1. reaction Ir(cod)(Cp)* → Ir(Cp)* + cod* on Ir(111) precovered with 5.6 NH per nm², 1.61 nm² cell, cod: 1,5-cyclooctadiene: rev-vdW-DF2 (remark: the layer has a lower arrangement that the search missed; the search may have missed a lower arrangement of the layer; DFT didn't follow the whole path) transition-state Ir–C bond length for the bond being broken 2.09 Å, ν_imag of the transition state (magnitude, slab frozen) 102 cm⁻¹, net Bader charge on the adsorbate in the activated complex -0.03 e, ZPE correction to Ea,fwd -0.07 eV